Computed values

At the transition-state theory on rev-vdW-DF2//r2SCAN+rVV10 level, the etch step (*O)3SiF + HCl(g) → (*O)2SiClF + *OH (HCl breaking the Si-O back bond) on amorphous SiO2 surface bearing 4.1 OH per square nanometre (1.45 nm² cell, Si site starting with one 1.59 Å bond to F and 1.60, 1.63 and 1.63 Å bonds to O) (remark: r2SCAN+rVV10 missed its lab check on barriers; one patch of a glass that a learned potential made; one site of one small amorphous model; the reference surface relaxed to a lower form; the surface is metastable, as it has a lower form) shows a log10 of the rate per empty site in s⁻¹ for gas-phase reactant at 1 Torr crossing the barrier at 25 °C of -15.0, a log10 of the rate per empty site in s⁻¹ for gas-phase reactant at 1 Torr crossing the barrier at 250 °C of -7.5, a log10 of the rate per empty site in s⁻¹ for gas-phase reactant at 1 Torr crossing the barrier at 600 °C of -3.4, a log10 of the first-order rate constant in s⁻¹ for reaction of the adsorbed reactant at 25 °C of -11.8, a log10 of the first-order rate constant in s⁻¹ for reaction of the adsorbed reactant at 250 °C of -1.5 and a log10 of the first-order rate constant in s⁻¹ for reaction of the adsorbed reactant at 600 °C of 3.9.

According to transition-state theory on r2SCAN-D4//ωB97M-V, the gas-phase reaction BiH2Br → BiH + HBr (remark: not checked against measurements; the products need a change of spin) has a log10 k_uni (s⁻¹) in the high-pressure limit at 200 °C of -0.6, a log10 k_uni (s⁻¹) in the high-pressure limit at 300 °C of 1.9 and a log10 k_uni (s⁻¹) in the high-pressure limit at 400 °C of 3.7.

At the LAK ΔSCF on r2SCAN geometries level, a Pt atom (bonded to 9 Pt at 2.69 to 2.83 Å; in the electrode's outer plane) in a stack of amorphous SiO2 MIM capacitor with Pt(111) electrodes (remark: atoms' shifts narrowly missed their lab check; one small model of the interface; the stack has a lower, rebuilt form) shows a ΔBE (Pt 4f, vs. electrode-interior mean) of -0.38 eV.

According to r2SCAN ΔSCF on r2SCAN+rVV10 geometries, a surface Ga atom (bonded to 3 As, and to O of the adsorbate; 0.5 Å below the adsorbate-free surface's top heavy atom) beside intact adsorbed acetic acid on clean GaAs(110) surface (adsorbed at a surface density of 0.74 × 10¹⁴ per cm²) (remark: its lab check passed, but had no case like this) has a ΔBE(Ga 2p3/2) vs. the substrate peak of 0.19 eV, a Ga 2p3/2 initial-state shift vs. the substrate line of -0.21 eV and a Ga 2p3/2 XPS shift due to final-state effects, measured from the substrate's own peak of 0.40 eV.